compound & space group & functional & result \\
\hline
tetragonal Pd$_3$SrTe & I4mm & DFT (r2SCAN) & unscreened plasma energy of free electrons 3.44 eV; lowest plasmon 11.88 eV; sunlight absorbed by an opaque piece 50 %; daylight through a 10 nm film 32 %; width of hyperbolic range 0.00 eV; mean interband ε2 from 800 to 2500 nm 19 \\
trigonal SnInRh$_4$Ba$_2$ & P$\bar{3}$m1 & DFT (r2SCAN) & unscreened plasma energy of free electrons 3.07 eV; least unscreened plasma energy over polarisations 0.56 eV; lowest plasmon 10.24 eV; sunlight absorbed by an opaque piece 45 %; daylight through a 10 nm film 37 %; width of hyperbolic range 0.00 eV \\
cubic Rh$_3$MgC & Pm$\bar{3}$m & DFT (r2SCAN) & unscreened plasma energy of free electrons 4.29 eV; sunlight absorbed by an opaque piece 43 %; daylight through a 10 nm film 18 %; mean interband ε2 from 800 to 2500 nm 22 \\
orthorhombic Al$_5$Ag$_5$Mg$_2$ & Pmmm & DFT (r2SCAN) & unscreened plasma energy of free electrons 5.28 eV; least unscreened plasma energy over polarisations 4.87 eV; lowest plasmon 11.91 eV; plasmonic quality −ε1/ε2 at 633 nm 0.47; sunlight absorbed by an opaque piece 30 %; daylight through a 10 nm film 17 % \\